When c-[C(CH(CH2)(CH3))CHCHC(CH3)CHCH]* + O* → c-[C(C(CH2)(CH3))CHCHC(CH3)CHCH]* + OH* on Ru(10-15) is calculated with RPBE//rev-vdW-DF2 (remark: not checked against measurements), the reaction energy (each species adsorbed separately) is -0.11 eV.
When the band of the Hf-O stretch of OH bonded to Hf and In (one mode per cell) at the reacting site before the step O-HfCl3* + H2O → O-HfCl2(OH)* + HCl (earlier: HfCl4 binds at O-H and loses Cl as HCl) on amorphous InGaZnO4 surface with 6.9 OH groups per nm² (slab model with a cell area of 1.2 nm²) is calculated with rev-vdW-DF2 (remark: such values missed their lab check in r2SCAN+rVV10; one small patch, and a learned potential made the glass; other bonds also changed, which the equation doesn't show), the harmonic wavenumber is 582 cm-1.
We ran harmonic transition-state theory on optB88-vdW//rev-vdW-DF2 on the reaction Ru(Me-amd)2(CO)2* → Ru(Me-amd)(CO)2* + Me-amd* on Al-terminated RuAl(100) precovered with 13.6 H per nm² (1.61 nm² cell, Me-amd: N,N'-dimethylacetamidinate) (remark: the same calculation in rev-vdW-DF2 missed its lab check on clean surfaces' barriers; the barrier may be far too high, as the path may not begin at the reactant's lowest pose; DFT didn't follow the whole path; may be too fast, as any rise to the separated fragments isn't counted) and found that its log10 of the forward rate constant in s⁻¹ (200 °C) is 0.3, its log10 of the forward rate constant in s⁻¹ (300 °C) is 2.5 and its log10 of the forward rate constant in s⁻¹ (400 °C) is 4.0.
We ran LAK on r2SCAN geometries on a Ga atom (bonded to 5 O; to 4 O without the defect; 3.85 Å from the defect) at interstitial H (charge -1; as H on metal; nearest metals Zn at 1.7 Å, Zn at 1.9 Å, Zn at 2.5 Å, Zn at 2.8 Å and Zn at 3.1 Å) in amorphous In-Ga-Zn oxide (In:Ga:Zn = 2:1:3) (remark: such values missed their lab check; a learned potential made the glass; usually not the lowest form at this charge; includes a lasting rearrangement of the glass) and found that its quadrupole coupling C_Q of ⁷¹Ga is -7.8 MHz.